DD-PBE0 + transition-state theory with r2SCAN prefactors gives H_i in a-In-Ga-Zn-O (In:Ga:Zn = 1:4:1) (site average) (remark: a learned potential made the glass; not checked against measurements; in r2SCAN it would probably ionise first at some sites; a larger cell would probably lower r2SCAN's barrier at some sites) a log10(k/s⁻¹) for the lowest-barrier M–H → hydroxyl conversion at 100 °C, q = -1 of -3.4 and a log10(k/s⁻¹) for the lowest-barrier M–H → hydroxyl conversion at 250 °C, q = -1 of 1.4. HSE06 + transition-state theory with r2SCAN prefactors predicts that oxygen vacancy in amorphous tin–zinc oxide (Sn:Zn atomic ratio 1:1) (site average) (remark: a learned potential made the glass; not checked against measurements) has a log10 of the vacancy jump rate in Hz at 100 °C, lowest-barrier jump, charge state +2 of 5.8, a log10 of the vacancy jump rate in Hz at 250 °C, lowest-barrier jump, charge state +2 of 7.8 and a log10 of the vacancy jump rate in Hz at 400 °C, lowest-barrier jump, charge state +2 of 9.0. HSE06 + transition-state theory with r2SCAN prefactors predicts that single hydrogen atom at an oxygen vacancy site in amorphous In-Ga-Zn oxide, cation ratio In:Ga:Zn = 3:2:1 (site average) (remark: a learned potential made the glass; not checked against measurements; in r2SCAN it would probably ionise first at some sites; leaves out hops that are too fast for the theory, which lowers the mean) has a log10(k/s⁻¹) of the lowest-barrier metal-to-metal H hop at 400 °C, q = +1 of 1.3. HISS + transition-state theory with r2SCAN prefactors gives an O vacancy in amorphous In-Al-Zn oxide (In:Al:Zn = 3:1:2) (mean over sites) (remark: a learned potential made the glass; not checked against measurements) a log10 of the vacancy jump rate in Hz at 100 °C, lowest-barrier jump, charge state +2 of 3.8 and a log10 of the vacancy jump rate in Hz at 250 °C, lowest-barrier jump, charge state +2 of 6.4.